- the reaction RhCl(CO)* → RhCl* + CO* on Rh(211) precovered with 5.6 CO per nm², 1.07 nm² cell: rev-vdW-DF2 (remark: the saddle has no imaginary mode on a rigid slab; the saddle is mainly another motion than the bond's breaking) Rh-C distance in the transition state (breaking bond) 3.02 Å, net Bader charge on the adsorbate in the transition state -0.34 e, zero-point correction to the forward barrier 0.01 eV